First-principles data

We ran r²SCAN on Sr- and Mo-codoped o-ZrO2 (Pca2₁), Sr at 6.25% and Mo at 6.25% of the cation sublattice (stress-free, one quasi-random Zr28Sr2Mo2O64 cell, uniform polarization reversal through the tetragonal structure) (remark: not checked against measurements) and found that its energy of the polarization-reversed state with respect to the starting state, for a fixed dopant arrangement is -12.4 meV per formula unit and its Ps = ΔP/2 along the c axis is 38.7 μC/cm².
When La- and Ta-codoped o-HfO2 (Pca2₁), La at 6.25% and Ta at 6.25% of the cation sublattice ((001) film at +2% biaxial strain, one quasi-random Hf28La2Ta2O64 cell, uniform polarization reversal through the tetragonal structure) is calculated with GGA-PBEsol (remark: not checked against measurements; the tetragonal structure is no minimum here, so the path may pass by others), the energy of the polarization-reversed state with respect to the starting state, for a fixed dopant arrangement is -5.9 meV per formula unit and the Ps = ΔP/2 along the c axis is 44.0 μC/cm².
When Pca2₁ ZrO2 with 6.25% Lu on cation sites, compensated by vacancies on 1.56% of O sites ((001) film at +2% biaxial strain, one quasi-random Zr30Lu2O63 cell, uniform polarization reversal with the polar and spacer layers swapping roles) is calculated with r²SCAN+rVV10 (remark: not checked against measurements), the energy of the polarization-reversed state with respect to the starting state, for a fixed dopant arrangement is 7.3 meV per formula unit and the Ps = ΔP/2 along the c axis is 41.4 μC/cm².
When Sc- and W-codoped o-Hf0.5Zr0.5O2 (Pca2₁), Sc at 12.5% and W at 6.25% of the cation sublattice (stress-free, one quasi-random Hf13Zr13Sc4W2O64 cell, uniform polarization reversal with the polar and spacer layers swapping roles) is calculated with GGA-PBEsol (remark: not checked against measurements), the energy of the polarization-reversed state with respect to the starting state, for a fixed dopant arrangement is -0.8 meV per formula unit and the Ps = ΔP/2 along the c axis is 49.7 μC/cm².
We ran r²SCAN on Sc- and P-codoped o-Hf0.5Zr0.5O2 (Pca2₁), Sc at 3.12% and P at 3.12% of the cation sublattice (stress-free, one quasi-random Hf15Zr15ScPO64 cell, uniform polarization reversal with the polar and spacer layers swapping roles) (remark: not checked against measurements) and found that its energy of the polarization-reversed state with respect to the starting state, for a fixed dopant arrangement is -5.1 meV per formula unit and its Ps = ΔP/2 along the c axis is 45.7 μC/cm².
When Pca2₁ Hf0.75Zr0.25O2 with 3.12% Mg on cation sites, compensated by vacancies on 1.56% of O sites (stress-free, one quasi-random Hf23Zr8MgO63 cell, uniform polarization reversal with the polar and spacer layers swapping roles) is calculated with r²SCAN+rVV10 (remark: not checked against measurements), the energy of the polarization-reversed state with respect to the starting state, for a fixed dopant arrangement is 19.1 meV per formula unit and the Ps = ΔP/2 along the c axis is 50.7 μC/cm².
When the polar Pca2₁ phase of Hf0.5Zr0.5O2 with 3.12 cat.% Y and F on 1.56% of anion sites (stress-free, one quasi-random Zr16Hf15YO63F cell, uniform polarization reversal with the polar and spacer layers swapping roles) is calculated with DFT-LDA (remark: not checked against measurements), the energy of the polarization-reversed state with respect to the starting state, for a fixed dopant arrangement is 16.8 meV per formula unit and the Ps = ΔP/2 along the c axis is 55.1 μC/cm².
When polar orthorhombic (Pca21) HfO2 with In on 6.25% of the cation sites and compensating vacancies on 1.56% of the O sites ((001) film at 0% biaxial strain, one quasi-random Hf30In2O63 cell, uniform polarization reversal through the tetragonal structure) is calculated with r²SCAN (remark: not checked against measurements), the energy of the polarization-reversed state with respect to the starting state, for a fixed dopant arrangement is -1.2 meV per formula unit and the Ps = ΔP/2 along the c axis is 48.5 μC/cm².
We ran DFT-LDA on the polar Pca2₁ phase of HfO2 with 3.12 cat.% La and H on 1.56% of anion sites (stress-free, one quasi-random Hf31LaO63H cell, uniform polarization reversal with the polar and spacer layers swapping roles) (remark: not checked against measurements) and found that its energy of the polarization-reversed state with respect to the starting state, for a fixed dopant arrangement is 15.8 meV per formula unit and its Ps = ΔP/2 along the c axis is 54.9 μC/cm².
When Ca- and Nb-codoped o-ZrO2 (Pca2₁), Ca at 3.12% and Nb at 6.25% of the cation sublattice (stress-free, one quasi-random Zr29Nb2CaO64 cell, uniform polarization reversal with the polar and spacer layers swapping roles) is calculated with DFT-LDA (remark: not checked against measurements), the energy of the polarization-reversed state with respect to the starting state, for a fixed dopant arrangement is -0.1 meV per formula unit and the Ps = ΔP/2 along the c axis is 56.9 μC/cm².
When polar orthorhombic (Pca21) ZrO2 with La on 6.25% of the cation sites and Nb on 6.25% of the cation sites ((001) film at +2% biaxial strain, one quasi-random Zr28La2Nb2O64 cell, uniform polarization reversal through the tetragonal structure) is calculated with DFT-LDA (remark: not checked against measurements; the tetragonal structure is no minimum here, so the path may pass by others), the energy of the polarization-reversed state with respect to the starting state, for a fixed dopant arrangement is -5.6 meV per formula unit and the Ps = ΔP/2 along the c axis is 47.2 μC/cm².
We ran DFT-LDA on polar orthorhombic (Pca21) HfO2 with Ca on 3.12% of the cation sites and Ta on 6.25% of the cation sites (stress-free, one quasi-random Hf29Ta2CaO64 cell, uniform polarization reversal with the polar and spacer layers swapping roles) (remark: not checked against measurements) and found that its energy of the polarization-reversed state with respect to the starting state, for a fixed dopant arrangement is 0.1 meV per formula unit and its Ps = ΔP/2 along the c axis is 56.9 μC/cm².
When polar orthorhombic (Pca21) ZrO2 with S on 1.56% of the anion sites (stress-free, Zr32O63S cell, uniform polarization reversal through the tetragonal structure) is calculated with DFT-LDA (remark: not checked against measurements), the energy of the polarization-reversed state with respect to the starting state, for a fixed dopant arrangement is 0.1 meV per formula unit and the Ps = ΔP/2 along the c axis is 58.9 μC/cm².
We ran GGA-PBEsol on Y- and V-codoped o-HfO2 (Pca2₁), Y at 3.12% and V at 3.12% of the cation sublattice (stress-free, one quasi-random Hf30YVO64 cell, uniform polarization reversal with the polar and spacer layers swapping roles) (remark: not checked against measurements) and found that its energy of the polarization-reversed state with respect to the starting state, for a fixed dopant arrangement is -0.7 meV per formula unit and its Ps = ΔP/2 along the c axis is 50.5 μC/cm².